DFT results

TiInSn [#63]; PBEsol; computed band gap E_g 0.00 eV
Ge₂H₆O₂S [#63]; HSE06+D3; computed band gap E_g 4.22 eV
CaMgPb₂P₄ [#5]; HSE06; computed band gap E_g 1.11 eV
AgLa₂O₃H [#71]; HSE06; computed band gap E_g 0.00 eV
Ba₄Bi₂S [#139], P = 1.5 GPa; HSE06; computed band gap E_g 1.07 eV
Sc₄Ag₂LiAl [#166]; HSE06; computed band gap E_g 0.00 eV
Au₂CdGeS₄ [#121], at the lattice parameters of Ag₂CdGeS₄; HSE06; computed band gap E_g 0.60 eV
ordered Si₀.₅Sn₀.₅ [#164], uniaxial strain ε = +2% along [112̄0]; evGW@r2SCAN (remark: doubtful); computed band gap E_g 0.63 eV